Simulation summary

r2SCAN meta-GGA gives O interstitial at the (101) twin boundary in MnP-type NiSi (lowest-energy site, one solute atom per 1.01 nm²) a r_min(O–Si) measured from the solute of 1.74 Å, a r_min(O–Ni) measured from the solute of 2.00 Å, a Bader charge of the O solute of -1.61 e and an O solute Voronoi volume of 11.6 Å^3.